Computed values

We ran DFT-r2SCAN on ScAu₈Al₂ intermetallic [#12] and found that its unscreened plasma energy of free electrons is 4.47 eV, its least unscreened plasma energy over polarisations is 3.86 eV, its plasmonic quality −ε1/ε2 at 633 nm is 0.39, its sunlight absorbed by an opaque piece is 32 %, its daylight through a 10 nm film is 19 % and its width of hyperbolic range is 0.00 eV.
We ran r2SCAN+rVV10 on TeF6 [Pnma] and found that its theoretical least direct gap with spin-orbit coupling is 5.60 eV.
We ran DFT-r2SCAN on K₃Ge(OH)S₃·H₂O [#2] and found that its nearest neighbours (O–H) is 0.98 Å, its nearest neighbours (Ge–O) is 1.84 Å, its nearest neighbours (Ge–S) is 2.19 Å and its nearest neighbours (K–O) is 2.78 Å.
We ran DFT-HSE06 on Cs₂GeI₂Br₄ [#139] and found that its theoretical least direct gap is 0.92 eV, its theoretical band gap with spin-orbit coupling is 0.75 eV and its theoretical least direct gap with spin-orbit coupling is 0.75 eV.
We ran DFT-r2SCAN on TaW₅Mo₆ intermetallic [#71] and found that its mean Bader charge (Ta) is 0.73 e, its mean Bader charge (W) is -0.10 e and its mean Bader charge (Mo) is -0.04 e.
We ran DFT-r2SCAN on ScRu₂In intermetallic [#123] and found that its site moments (Sc) is -0.05 μB and its site moments (Ru) is 0.31 μB.
We ran r2SCAN+rVV10 on Tl2Au2UTe4 [C2/m] and found that its electron mass (along b) is 1.4 m_e, its electron mass (at 10° from c) is 4.3 m_e and its electron mass (at 10° from the normal to the bc plane) is 8.7 m_e.
We ran DFT-r2SCAN on MoRhPt₂ intermetallic [#25] and found that its energy of formation is -0.3 eV/atom.
We ran DFT-HSE06 on YAgO2 [R-3m] and found that its theoretical least direct gap is 4.36 eV and its theoretical band gap with spin-orbit coupling is 3.80 eV.
When ScHf₂Ni₂ intermetallic [#127] is calculated with DFT-r2SCAN, the unscreened plasma energy of free electrons is 2.70 eV, the lowest plasmon is 14.78 eV, the plasmonic quality −ε1/ε2 at 633 nm is 0.37, the sunlight absorbed by an opaque piece is 40 %, the daylight through a 10 nm film is 28 % and the width of hyperbolic range is 0.00 eV.
When Ti₅WZn₂ intermetallic [#139] is calculated with DFT-r2SCAN, the elastic constant (C11) is 211 GPa, the elastic constant (C12) is 76.0 GPa, the elastic constant (C13) is 107 GPa, the elastic constant (C33) is 164 GPa, the elastic constant (C44) is 53.6 GPa and the elastic constant (C66) is 22.0 GPa.
We ran DFT-r2SCAN on CrB-type VB [#63] and found that its interband ε2 (3 eV) is 18 and its interband ε2 (5 eV) is 10.